Simulation summary

alpha-Ge, S–N defect pair (S_Ge–N_Ge), at the measured lattice, charge +1, C3v symmetry, atom: the defect's N, with 3 Ge as neighbours
functional: r2SCAN
largest principal self-force constant with all other atoms frozen: 15.7 eV/Å²
middle eigenvalue of the on-site force-constant matrix with all other atoms held fixed: 15.7 eV/Å²
lowest eigenvalue of the single-atom Hessian (all other atoms frozen): 3.19 eV/Å²